Computed values

Formula & Symmetry & Theory & Bulk modulus [GPa] \\
\hline
Al$_3$GaIn$_2$P$_6$ & P3m1, trigonal & DFT-PBEsol & 78 \\
Ca$_4$TeSBr$_2$ & P2/m, monoclinic & DFT-PBEsol & 36 \\